{"formula": "GaAs (F-43m) with C on 3.7% of the As sites (8.1×10²⁰ cm⁻³)", "case": "periodic array of neutral dopants, at the undoped r2SCAN lattice, no spin-orbit coupling", "xc": "TASK on r2SCAN geometries", "remark": "the same calculation in HSE06 missed its lab check", "energy upshift ΔE of the fundamental absorption edge [eV]": 0.144, "hole optical mass [mₑ]": 0.417, "unscreened free-carrier plasma energy [eV]": 1.64}
{"formula": "TiN (100), bare", "case": "dichlorobis(cyclopentadienyl)hafnium adsorbed, slab cell with a surface area of 1.16 nm²", "xc": "transition-state theory on r2SCAN+rVV10", "remark": "not checked against measurements", "Arrhenius activation energy of molecular desorption at 250 °C [eV]": 1.25, "log10 A (s⁻¹), molecular desorption, 250 °C": 17.4, "log10 of the molecular desorption rate constant in s⁻¹ at 150 °C": 2.4, "log10 of the molecular desorption rate constant in s⁻¹ at 250 °C": 5.3, "log10 of the molecular desorption rate constant in s⁻¹ at 350 °C": 7.2, "log10 of the molecular desorption rate constant in s⁻¹ at 450 °C": 8.6}
{"formula": "bare W(110)", "case": "reaction SiH2I2 → SiH2I* + I* at a full inhibitor layer of (dimethylamino)trimethylsilane (bound by SiMe3(NMe2) → SiC5H14N* + ½ H2; 2.0 per nm²), less one molecule per cell,, 1.48 nm² cell", "xc": "rev-vdW-DF2//r2SCAN+rVV10", "remark": "not checked against measurements; other bonds change too", "adsorbed-product state energy with respect to the isolated reactants [eV]": -5.29}
{"formula": "reaction Ru(cymene)(tmm)* → Ru(cymene)* + tmm* on Ru(0001)", "case": "cymene: p-cymene, tmm: trimethylenemethane", "xc": "harmonic transition-state theory on rev-vdW-DF2", "remark": "this method missed its lab check on barriers; the path may rise further; only an estimate, as no saddle converged", "log10(k_1/s⁻¹), forward step, T = 200 °C": 0.4, "log10(k_1/s⁻¹), forward step, T = 300 °C": 2.6, "log10(k_1/s⁻¹), forward step, T = 400 °C": 4.2, "common logarithm of the rate constant of the back reaction in s⁻¹ per site, at 300 °C and unit coverages": -23.2, "log10 of the reactive uptake coefficient per gas-surface collision at T = 300 °C": -0.2}